First-principles data

crystal & case & method & saddle-point distance R(Si···O) of the bond formed in the reaction [Å] & saddle-point distance R(H···O) of the bond formed in the reaction [Å] & TS bond length of the scissile Si-H bond [Å] & TS bond length of the scissile O-N bond [Å] & lower bound on the imaginary frequency of the transition state [cm-1] \\
\hline
α-cristobalite SiO2(101) with 4.9 single silanols per nm² & reaction O-SiH2I* + N2O → O-SiHI(OH)* + N2 (oxidant's insertion; following O-H* + SiH2I2 → O-SiH2I* + HI; the grafted Si is bonded to one O of the surface), 1.63 nm² cell & r2SCAN+rVV10 & 1.82 & 1.74 & 1.53 & 1.51 & 853 \\